First-principles data

When indium gallium zinc oxide (R3m) is calculated with DFT (PBE), the hole conductivity effective mass (directional harmonic mean) is 1.103 m_e.

When La2AlLuO6 (Pm) is calculated with DFT (PBE) (remark: doubtful), the hole conductivity effective mass (directional harmonic mean) is 2.598 m_e.

When ordered Ge0.625Si0.375 (P3m1) is calculated with DFT (PBEsol) (remark: doubtful: the gap is so narrow that the bands may be inverted), the hole conductivity effective mass (directional harmonic mean) is 0.102 m_e.

When LaYNb2O8 (C2) (+4.5% biaxial strain in the (010) plane, other dimensions held) is calculated with DFT (PBEsol), the hole conductivity effective mass (directional harmonic mean) is 1.839 m_e, the total energy per atom referenced to zero strain is 49.53 meV atom⁻¹ and the average in-plane stress (σxx + σyy)/2 (tensile > 0) is 12.01 GPa.

When TiWO5 (Pmn21) (under biaxial strain of +1.6% in the (001) plane, other dimensions fixed) is calculated with DFT (PBE), the hole conductivity effective mass (directional harmonic mean) is 2.295 m_e, the total energy per atom referenced to zero strain is 5.860 meV atom⁻¹ and the average in-plane stress (σxx + σyy)/2 (tensile > 0) is 4.087 GPa.

When LiH2OI (Cmcm) is calculated with PBEsol+D3 (remark: doubtful), the hole conductivity effective mass (directional harmonic mean) is 0.772 m_e.

We ran revTPSS on ordered WS0.75Se1.25 (P3m1) (under biaxial strain of +2% in the (0001) plane, other dimensions fixed) and found that its hole conductivity effective mass (directional harmonic mean) is 0.741 m_e.

When SnGe3TeSe3 (Pm) (+0.8% biaxial strain in the (001) plane) is calculated with rVV10, the hole conductivity effective mass (directional harmonic mean) is 0.429 m_e.

We ran DFT-LDA on MoWS2Se2 (P-6m2) and found that its hole conductivity effective mass (directional harmonic mean) is 0.706 m_e.

We ran r2SCAN meta-GGA on CaSnZr2O6 (P4/mmm) (remark: doubtful) and found that its hole conductivity effective mass (directional harmonic mean) is 1.565 m_e.

When NaCa4AsO3 (P-6m2) is calculated with revTPSS, the hole conductivity effective mass (directional harmonic mean) is 2.412 m_e.

We ran revPBE on a nanosheet of ordered W0.5Mo0.5Se2 (uniaxial Δa/a0 = +2.25% at fixed transverse dimensions, with a the shortest lattice vector) and found that its hole conductivity effective mass (directional harmonic mean) is 0.513 m_e.